Calculated properties

r²SCAN+rVV10 predicts that α-In₂Se₃-type Al₂Se₂Te QL, atomic order Se-Al-Te-Al-Se (bottom first) (uniform polarization reversal at fixed lattice, at the transition state) (remark: not checked against measurements) has a Al-Se distance (Al with 5 neighbors) of 2.47 Å, a shortest Al-Te distance (Al with 5 neighbors) of 2.56 Å, a longest Al-Te distance (Al with 5 neighbors) of 3.71 Å, a shortest Al-Se distance (Al with 6 neighbors) of 2.45 Å, a longest Al-Se distance (Al with 6 neighbors) of 2.53 Å and a shortest Al-Te distance (Al with 6 neighbors) of 2.79 Å.